Calculated properties

RPBE at r²SCAN's lattice predicts that the C_i defect in beta-silicon nitride (P63/m) (charge state +1, C1 symmetry) has a d_min(C–N) at the defect of 1.370 Å.
RPBE at r²SCAN's lattice gives a nearest-neighbor C_O–N_O pair in α-quartz silica (P3221) (charge state +1, C1 symmetry) a C–N bond length at the defect of 1.338 Å.
r²SCAN predicts that a nearest-neighbor C_O–N_O pair in monoclinic hafnium oxide (P21/c) (charge state +3, 3-fold coordinated O site, C1 symmetry) has a C–N bond length at the defect of 1.179 Å and a total spin magnetic moment of 0 μ_B.